First-principles data

PBEsol gives a neutral As-site vacancy (next to 3 Al, 1 As and 1 In) in orthorhombic ordered In$_{0.5}$Al$_{0.5}$As (space group Amm2) (48-atom cell, from the pure elements) a defect formation energy of 1.18 eV.
HSE06 predicts that a neutral Ag-site vacancy (next to 11 Ag and 1 Sc) in tetragonal ScAg$_{8}$ (space group I4/mmm) (27-atom cell, Ag-rich) (remark: doubtful: it includes the strain energy of another functional's geometry) has a defect formation energy of 0.70 eV.
OFR2 gives a neutral Sb-site vacancy in tetragonal Nb$_{8}$RhCo$_{2}$Sb$_{4}$ (space group I$\bar{4}$2m) (30-atom cell, from the pure elements) (remark: doubtful: it includes the strain energy of another functional's geometry) a defect formation energy of 2.25 eV.
HSE06 predicts that neutral Te on the Sn site in monoclinic PbSnSeTe (space group P2/m) (32-atom cell, from the pure elements) (remark: doubtful: it includes the strain energy of another functional's geometry) has a defect formation energy of 1.54 eV.
mBEEF gives a neutral Ti-site vacancy in tetragonal TiRuAl$_{5}$ (space group P4/mmm) (28-atom cell, from the pure elements) (remark: doubtful: it includes the strain energy of another functional's geometry) a defect formation energy of 1.58 eV.
SevenNet-0 (machine-learned potential) gives a neutral Ti-site vacancy (8-fold site) in tetragonal Ti$_{3}$MnPd$_{4}$ (space group P4/mmm) (32-atom cell, from the pure elements) a defect formation energy of 1.58 eV.
r2SCAN gives neutral Al on the W site in hexagonal Nb$_{2}$WAlC$_{2}$ (space group P6$_{3}$mc) (48-atom cell, from the pure elements) a defect formation energy of 0.52 eV.
LDA predicts that a neutral Sn-site vacancy in cubic CuAuSn (space group F$\bar{4}$3m) (24-atom cell, from the pure elements) (remark: doubtful: it includes the strain energy of another functional's geometry) has a defect formation energy of 2.36 eV.
PBEsol gives a neutral Y-site vacancy (next to 2 Al and 6 Zn) in orthorhombic Y$_{4}$Zn$_{3}$Al (space group Pmmm) (32-atom cell, from the pure elements) (remark: doubtful: the cell, or its vacuum, may be too small for this result) a defect formation energy of 1.79 eV.
LDA gives neutral As on the Mn site in tetragonal LiMnAs (space group P4/nmm) (24-atom cell, from the pure elements) (remark: doubtful: it includes the strain energy of another functional's geometry) a defect formation energy of 1.24 eV.
HSE06 gives a neutral Zn-site vacancy (11-fold site) in orthorhombic Ir$_{2}$AuZn$_{4}$ (space group Cmmm) (28-atom cell, from the pure elements) (remark: doubtful: it includes the strain energy of another functional's geometry) a defect formation energy of 2.48 eV.
PBEsol gives a neutral S-site vacancy (site 1 of 3) in rhombohedral CdZn$_{5}$S$_{3}$Se$_{3}$ (space group R3) (24-atom cell, from the pure elements) a defect formation energy of 3.68 eV.
PBEsol gives a neutral Cu vacancy in CaCu6O8 (space group Fm-3m) (30-atom cell, from the pure elements) a defect formation energy of 2.53 eV.
PET-OMAD-S (machine-learned potential) gives a neutral Se-site vacancy (site 1 of 2) in tetragonal La$_{5}$PSe$_{4}$ (space group I4/mmm) (30-atom cell, from the pure elements) a defect formation energy of 3.80 eV.
MACE-MPA-0 (machine-learned potential) gives neutral B on the Fe site (site 1 of 3) in hexagonal Fe$_{7}$B$_{3}$ (space group P6$_{3}$mc) (40-atom cell, Fe-rich) (remark: doubtful) a defect formation energy of 2.69 eV.
HSE06 predicts that a neutral O-site vacancy (site 1 of 2) in rhombohedral MgY$_{2}$HfO$_{6}$ (space group R3) (40-atom cell, from the pure elements) (remark: doubtful: it includes the strain energy of another functional's geometry) has a defect formation energy of 6.85 eV.
r²SCAN+D3(BJ)-ATM gives a neutral As vacancy in KNa2AsS4 (space group I-42m) (32-atom cell, from the pure elements) a defect formation energy of 5.37 eV.
HSE06+D3(BJ) gives a neutral Se-site vacancy (site 2 of 3) in trigonal Mo$_{3}$VS$_{5}$Se$_{3}$ (space group P3m1) (36-atom cell, from the pure elements) (remark: doubtful: it includes the strain energy of another functional's geometry) a defect formation energy of 3.47 eV.
LDA predicts that neutral P on the S site in rhombohedral Cs$_{3}$PS$_{3}$ (space group R3m) (28-atom cell, from the pure elements) (remark: doubtful: it includes the strain energy of another functional's geometry) has a defect formation energy of 2.32 eV.
PBEsol gives neutral N on the C site (next to 3 Hf and 3 Ta) in trigonal Hf$_{2}$TaC$_{2}$N (space group P3m1) (54-atom cell, from the pure elements) a defect formation energy of -1.27 eV.
rVV10 gives neutral S on the Pt site (site 3 of 5) in trigonal ordered PtSSe$_{0.6}$Te$_{0.4}$ (space group P3m1) (45-atom cell, from the pure elements) a defect formation energy of 1.85 eV.
PBEsol predicts that neutral Ga on the Zr site in tetragonal ZrNbGa (space group P4/nmm) (24-atom cell, from the pure elements) has a defect formation energy of 1.89 eV.
SOGGA gives a neutral B-site vacancy in tetragonal Co$_{8}$NiB$_{2}$Si$_{4}$ (space group I$\bar{4}$2m) (30-atom cell, from the pure elements) (remark: doubtful: it includes the strain energy of another functional's geometry) a defect formation energy of 2.42 eV.
HSE06 predicts that a neutral N self-interstitial in rhombohedral Y$_{2}$Sc$_{2}$GaN$_{5}$ (space group R3m) (30-atom cell, from the pure elements) (remark: doubtful: it includes the strain energy of another functional's geometry) has a defect formation energy of 2.48 eV.
r2SCAN gives neutral In on the As site (site 3 of 5) in monoclinic ordered In$_{0.8}$Ga$_{0.2}$As (space group Cm) (30-atom cell, from the pure elements) (remark: doubtful) a defect formation energy of 2.38 eV.
HSE06 gives a neutral Ba-site vacancy in orthorhombic BaCaZnTe$_{3}$ (space group Cmcm) (36-atom cell, from the pure elements) (remark: doubtful: it includes the strain energy of another functional's geometry) a defect formation energy of 6.48 eV.
r2SCAN predicts that a neutral Cd-on-Sn antisite (site 2 of 2) in PbCdSn2Se4 (space group P2/m) (32-atom cell, from the pure elements) has a defect formation energy of -0.67 eV.
MACE-MPA-0 (machine-learned potential) predicts that a neutral As vacancy (site 2 of 3) in Ga5AlP3As3 (space group P3m1) (36-atom cell, from the pure elements) has a defect formation energy of 2.51 eV.
HSE06 predicts that a neutral In self-interstitial in rhombohedral ordered In$_{0.375}$Ga$_{0.5}$Al$_{0.125}$N (space group R3m) (48-atom cell, from the pure elements) (remark: doubtful: it includes the strain energy of another functional's geometry) has a defect formation energy of 5.57 eV.
r2SCAN predicts that a neutral In vacancy in Mg2CuInSe4 (space group Cm) (32-atom cell, from the pure elements) has a defect formation energy of 3.26 eV.
PBEsol predicts that a neutral V-on-Ru antisite in TiV2Ru (space group F-43m) (32-atom cell, from the pure elements) has a defect formation energy of 1.15 eV.
HSE06 gives a neutral Cu-site vacancy (4-fold site) in tetragonal Ba$_{2}$PdCu$_{3}$Sb$_{4}$ (space group P$\bar{4}$m2) (30-atom cell, from the pure elements) (remark: doubtful: it includes the strain energy of another functional's geometry) a defect formation energy of 0.60 eV.